DFT results

r2SCAN meta-GGA predicts that orthorhombic ordered Nb3In0.25Al0.75 in #47 (-0.75% uniaxial deformation along [010]) has a longest Nb–X distance (X = first-shell neighbor) of 3.268 Å and a strain averaged over the two transverse directions of 0.251 %.
r2SCAN meta-GGA gives Nb3GaN in Cmcm (-0.8% biaxial strain in the (001) plane) a longest Nb–X distance (X = first-shell neighbor) of 2.195 Å and a perpendicular strain ε⊥ along the (001) normal of 0.610 %.
r2SCAN meta-GGA gives orthorhombic Mo13Nb3 in #38 (ε_biax = -2.4% in the (001) plane) a longest Nb–X distance (X = first-shell neighbor) of 2.785 Å and a perpendicular strain ε⊥ along the (001) normal of 2.320 %.
r2SCAN meta-GGA gives monoclinic NbCa2N3 in #15 (ε_biax = -1% in the (010) plane) a longest Nb–X distance (X = first-shell neighbor) of 2.014 Å and a perpendicular strain ε⊥ along the (010) normal of 0.635 %.
r2SCAN meta-GGA gives NbRuCoPt in Pmmm (+1.5% biaxial strain in the (001) plane) a longest Nb–X distance (X = first-shell neighbor) of 2.735 Å and a perpendicular strain ε⊥ along the (001) normal of -1.215 %.
r2SCAN meta-GGA gives orthorhombic CuFeNb3 in #69 a longest Nb–X distance (X = first-shell neighbor) of 3.216 Å.
r2SCAN meta-GGA gives orthorhombic AlCu3Nb in #63 (+0.75% uniaxial deformation along [001]) a longest Nb–X distance (X = first-shell neighbor) of 3.211 Å and a strain averaged over the two transverse directions of -0.322 %.
r2SCAN meta-GGA gives Nb4Al in Fmmm (-0.75% uniaxial strain along [001]) a longest Nb–X distance (X = first-shell neighbor) of 3.414 Å and a strain averaged over the two transverse directions of 0.206 %.
r2SCAN meta-GGA gives Mo2TaNbAs6 in Cm (at 3 GPa) a longest Nb–X distance (X = first-shell neighbor) of 2.645 Å and a relative volume variation of -2.804 %.